First-principles data

r2SCAN (VASP, on a learned potential's structure, cutoff ev: 450, mesh ang: 32, semicore: True) run on C-decorated (11-22) grain boundary of Ru (interstitial site no. 3) finished: segregation energy per defect = 0.12 eV, boundary energy = 0.87 J/m²
DFT (r2SCAN) run on S-doped Cu Σ9(114) grain boundary (small-volume substitutional site) finished: segregation energy per defect = -0.0700 eV, excess volume = 0.883 Å
DFT (r2SCAN) run on Rh Σ9(221) GB co-doped interstitially with B at position 1, O at position 2 and S at position 3 finished: segregation energy per defect = -1.05 eV, boundary energy = -1.16 J/m², excess volume = 1.39 Å, specific resistance = 0.849 fΩ m²
r2SCAN (our DFT code, on a learned potential's structure, mesh ang: 32) run on Σ3(112) CSL boundary in W hosting oxygen in interstitial void no. 1 finished: segregation energy per defect = -1.57 eV